At the r2SCAN meta-GGA level, monoclinic AuBaSi2P3 (P21/m) shows an Au-site bond length averaged over the 3 nearest neighbours of 2.457 Å.